First-principles data

Calculations on Sr7In (Cmcm) with DFT (r2SCAN) yield a density of 2.98 g/cm³, a cohesive energy of 2.03 eV/atom and a states at Fermi level of 0.70 per eV per atom.
With DFT (r2SCAN), we obtain for Mg2RhSb (F-43m) a density of 6.36 g/cm³, an energy above competing phases of 291 meV/atom, a cohesive energy of 3.13 eV/atom and a states at Fermi level of 0.20 per eV per atom.
Calculations on cubic Cs5Na24 (#217) with DFT (r2SCAN) yield a density of 1.45 g/cm³, an energy above competing phases of 35 meV/atom, a cohesive energy of 0.97 eV/atom and a states at Fermi level of 0.53 per eV per atom.
With DFT (r2SCAN), we obtain for trigonal As14Au14Ba13 (#147) a density of 8.07 g/cm³, an energy above competing phases of 17 meV/atom, a cohesive energy of 3.81 eV/atom and a states at Fermi level of 0.15 per eV per atom.
Calculations on triclinic Co2K3N4Ta (#2) with DFT (r2SCAN) yield a density of 4.06 g/cm³, an energy above competing phases of 71 meV/atom and a cohesive energy of 4.35 eV/atom.
With DFT (r2SCAN), we obtain for BaLaPt2Si6 (P4mm) a density of 7.29 g/cm³, an energy above competing phases of 4 meV/atom, a cohesive energy of 5.30 eV/atom and a states at Fermi level of 0.29 per eV per atom.
With DFT (r2SCAN), we obtain for orthorhombic Au9K2Mg (#53) a density of 12.07 g/cm³, an energy above competing phases of 18 meV/atom, a cohesive energy of 3.16 eV/atom and a states at Fermi level of 0.20 per eV per atom.
With DFT (r2SCAN), we obtain for cubic Ba2O6TcY (#225) a density of 6.32 g/cm³, an energy above competing phases of -36 meV/atom, a cohesive energy of 6.04 eV/atom and a states at Fermi level of 0.47 per eV per atom.
With DFT (r2SCAN), we obtain for LaY4Pd14 (P-1) a density of 9.55 g/cm³, an energy above competing phases of 42 meV/atom, a cohesive energy of 4.93 eV/atom and a states at Fermi level of 0.26 per eV per atom.
With DFT (r2SCAN), we obtain for tetragonal C2ScTi (#141) a density of 4.28 g/cm³, an energy above competing phases of 185 meV/atom, a cohesive energy of 6.58 eV/atom and a states at Fermi level of 0.44 per eV per atom.
With DFT (r2SCAN), we obtain for triclinic Bi7ILa7O32Y (#1) (spin polarisation off) a density of 7.46 g/cm³ and a cohesive energy of 5.02 eV/atom.
Calculations on monoclinic Se7Si4Te (#3) with DFT (r2SCAN) yield a density of 3.98 g/cm³, an energy above competing phases of 23 meV/atom and a cohesive energy of 3.67 eV/atom.
Calculations on trigonal K13S40Sc24 (#156) with r2SCAN+rVV10 yield a density of 2.76 g/cm³, a cohesive energy of 5.15 eV/atom and a states at Fermi level of 0.182 per eV per atom.
Calculations on orthorhombic CaPt2Sn (#63) with DFT (r2SCAN) yield a density of 11.20 g/cm³, a cohesive energy of 4.96 eV/atom and a states at Fermi level of 0.391 per eV per atom.
With DFT (r2SCAN), we obtain for NaAg3Bi3AuCr16O56 (I4) a density of 4.08 g/cm³ and a cohesive energy of 4.51 eV/atom.
With DFT (r2SCAN), we obtain for tetragonal Al2F7P2Zr2 (#139) a density of 3.82 g/cm³, a cohesive energy of 5.56 eV/atom and a states at Fermi level of 0.137 per eV per atom.
With r2SCAN+rVV10, we obtain for orthorhombic AsK (#19) a density of 3.10 g/cm³ and a cohesive energy of 2.58 eV/atom.
Calculations on hexagonal Cu2Sb2Sn (#194) with DFT (r2SCAN) yield a density of 7.75 g/cm³, an energy above competing phases of 89 meV/atom, a cohesive energy of 3.15 eV/atom and a states at Fermi level of 0.48 per eV per atom.
With DFT (r2SCAN), we obtain for triclinic Ag32Cu15Ga2O64P15 (#1) a density of 6.04 g/cm³, an energy above competing phases of 90 meV/atom and a cohesive energy of 4.27 eV/atom.
With DFT (r2SCAN), we obtain for Mg2Cu3Si (P63/mmc) a density of 5.30 g/cm³, an energy above competing phases of -74 meV/atom, a cohesive energy of 3.54 eV/atom and a states at Fermi level of 0.20 per eV per atom.
Calculations on trigonal C2Hf4In3 (#156) with DFT (r2SCAN) yield a density of 10.73 g/cm³, an energy above competing phases of 85 meV/atom, a cohesive energy of 5.96 eV/atom and a states at Fermi level of 0.42 per eV per atom.
With DFT (r2SCAN), we obtain for CuTcO4 (P21/c) a density of 5.91 g/cm³, an energy above competing phases of 99 meV/atom and a cohesive energy of 4.77 eV/atom.
With r2SCAN+U, we obtain for tetragonal vanadyl molybdate (#85) a density of 4.01 g/cm³.
With r2SCAN+rVV10, we obtain for CsTaAs2 (C2/c) a density of 5.37 g/cm³, an energy above competing phases of 256 meV/atom and a cohesive energy of 4.19 eV/atom.
Calculations on Ba2TiO4 (P21/c) with r2SCAN+rVV10 yield a density of 5.25 g/cm³, an energy above competing phases of 9 meV/atom and a cohesive energy of 6.31 eV/atom. In the lab, it shows a density of 5.3 g/cm³ (pycnometric).
Calculations on monoclinic ILa12Nb3O28 (#6) with DFT (r2SCAN) yield a density of 6.19 g/cm³, an energy above competing phases of 32 meV/atom and a cohesive energy of 6.69 eV/atom.
Calculations on EuHgSn2P2 (P-3m1) with r2SCAN+rVV10 yield a density of 7.06 g/cm³, a cohesive energy of 3.36 eV/atom and a states at Fermi level of 0.27 per eV per atom.
With DFT (PBEsol), we obtain for Pd6AlSnSi (P-6) a density of 10.00 g/cm³ and a states at Fermi level of 0.33 per eV per atom.
Calculations on Ag10Hg3In3 (P-3m1) with DFT (r2SCAN) yield a density of 11.01 g/cm³, an energy above competing phases of 35 meV/atom, a cohesive energy of 2.34 eV/atom and a states at Fermi level of 0.31 per eV per atom.
With DFT (r2SCAN), we obtain for cubic AlIr2Mg (#225) a density of 13.02 g/cm³, an energy above competing phases of 6 meV/atom, a cohesive energy of 5.65 eV/atom and a states at Fermi level of 0.23 per eV per atom.
With DFT (r2SCAN), we obtain for tetragonal AsSc2 (#129) a density of 4.59 g/cm³, an energy above competing phases of 2 meV/atom, a cohesive energy of 4.75 eV/atom and a states at Fermi level of 0.59 per eV per atom.
With DFT (r2SCAN), we obtain for Ti6Co7Al17 (Fm-3m) a density of 4.72 g/cm³, a cohesive energy of 4.60 eV/atom and a states at Fermi level of 0.527 per eV per atom.